DFT results

When Hf2N2Se (Immm) is calculated with vdW-DF3-opt1, the hole effective mass m_h* harmonically averaged over directions is 0.372 m_0 and the ΔE relative to P63/mmc is 71.08 meV atom⁻¹.
When trigonal AgF₃K₂ (P3̄m1, #164) is calculated with WC (remark: doubtful), the hole effective mass m_h* harmonically averaged over directions is 8.059 m_0.